Computed values

formula	space group	system	method	remark	result
alpha-quartz GeO2	P3121	Mg on Ge's site, charge +2, spin 2, about C1 symmetry, nucleus: O with 1 Ge at 1.82 Å and 1 Mg at 2.13 Å, 3.07 Å from the atom with the most spin, mean of 3 alike	r2SCAN on HSE06 geometries	a lower, rearranged state exists; the ground state is unsure; in a test radical the isotropic part was over 25% off the all-electron value	isotropic hyperfine parameter a for ¹⁷O -25.6 MHz; A<sub>dip</sub>(¹⁷O) (A∥ = A<sub>iso</sub> + 2A_dip) -31.8 MHz
H/Si<sub>0.5</sub>Ge<sub>0.5</sub>(100)-(2×1) with two H per dimer, one on each atom	-	C atom (in C6H18N3Sn; bonded to 3 H and N; one of 6 alike) of the adsorbed product of the step Si-H* + Sn(NMe2)4 → Si-Sn(NMe2)3* + HNMe2, adsorbate coverage of 0.82 per nm²	HSE06 ΔSCF on r2SCAN+rVV10 geometries	its lab check passed, but had no case like this; one random arrangement of the alloy; the product may have lower forms	C 1s binding energy (referenced to the vacuum level of the adsorbate-free surface, calibrated to one measured line) 289.81 eV
4H-SiC(11-20) with all other surface sites terminated by H	-	reaction SiCl3CH3(g) → SiCl2CH3* + Cl* (dissociative adsorption; SiCl2CH3 goes to the C atom and Cl to the Si atom) at two bonded surface atoms (bare Si and bare C), calculated in a cell of 1.07 square nanometers	r2SCAN+rVV10	-	change in the slab's outward dipole per supercell on going from the initial surface to the saddle point -0.05 e Å; product-state change in the outward cell dipole, referenced to the surface before the step -0.32 e Å
one F atom on free-standing graphene with a 55-77 Stone-Wales defect	-	-	HSE06-D3(BJ) on r2SCAN+rVV10 geometries	barely checked against measurements	E(host) + E(free atom) − E(host + atom) at the lowest-energy site 2.27 eV; adsorption energy referenced to ½ F<sub>2</sub>, at the deepest site -1.52 eV; energy of the most stable site referenced to the pristine-sheet adatom -1.03 eV